{"formula": "cubic V6AlGe(100)", "sg": "Pm-3", "xc": "DFT (r2SCAN)", "surface energy [J/m2]": 2.2}
{"formula": "tetragonal LiZr2Sb3(001)", "sg": "P-4m2", "xc": "r2SCAN+rVV10", "surface energy [J/m2]": 0.8}
{"formula": "tetragonal BaCuO2 (barium cuprate)", "sg": "P4/mmm", "case": "(101) surface", "xc": "DFT (r2SCAN)", "surface energy [J/m2]": 0.8}
{"formula": "FeSi-type RuGe(100)", "xc": "DFT (r2SCAN)", "surface energy [J/m2]": 1.8}
{"formula": "orthorhombic Ca7Tl2AlO2(001)", "sg": "Amm2", "xc": "r2SCAN+rVV10", "surface energy [J/m2]": 0.8}
{"formula": "γ-GaSe", "sg": "R3m", "case": "(0001) surface", "xc": "r2SCAN+D4", "surface energy [J/m2]": 0.1}
{"formula": "tetragonal Sc5Ga2Sb(102)", "sg": "I4/mcm", "xc": "r2SCAN+rVV10", "surface energy [J/m2]": 1.4}
{"formula": "monoclinic Lu2Mo4O15(100)", "sg": "P21/c", "xc": "DFT (r2SCAN)", "surface energy [J/m2]": 0.4}
{"formula": "orthorhombic La2SnO5(216)", "sg": "Pnma", "xc": "DFT (r2SCAN)", "surface energy [J/m2]": 0.9}
{"formula": "monoclinic Nb2V3Si4(111)", "sg": "P21/c", "xc": "DFT (r2SCAN)", "surface energy [J/m2]": 2.3}
{"formula": "orthorhombic Zr3AlN(011)", "sg": "Cmcm", "xc": "DFT (r2SCAN)", "surface energy [J/m2]": 1.9}
{"formula": "hexagonal lanthanum oxysulfide(01-11)", "xc": "DFT (r2SCAN)", "surface energy [J/m2]": 0.6}
{"formula": "cubic Ti6TlBi(312)", "sg": "Pm-3", "xc": "DFT (r2SCAN)", "surface energy [J/m2]": 1.6}
{"formula": "orthorhombic Y2GaTe(010)", "sg": "Cmcm", "xc": "DFT (r2SCAN)", "surface energy [J/m2]": 0.3}
{"formula": "weberite-type La3TaO7(101)", "sg": "Cmcm", "xc": "DFT (r2SCAN)", "surface energy [J/m2]": 0.9}
{"formula": "zinc blende boron antimonide(311)", "xc": "DFT (r2SCAN)", "remark": "may be polar", "surface energy [J/m2]": 1.3}